Formula	Space group	Theory	Result
VFe<sub>2</sub>S<sub>4</sub>	P-1, triclinic	DFT (r2SCAN)	mean Bader atomic volume of iron 10.0 Å^3; mean Bader atomic volume of vanadium 9.7 Å^3; mean Bader atomic volume of sulfur 21.6 Å^3
C<sub>8</sub>H<sub>6</sub>CuN<sub>3</sub>	P2<sub>1</sub>/c, monoclinic	r²SCAN+rVV10	mean Bader atomic volume of copper 15.8 Å^3; mean Bader atomic volume of carbon 9.9 Å^3; mean Bader atomic volume of nitrogen 12.9 Å^3; mean Bader atomic volume of hydrogen 6.0 Å^3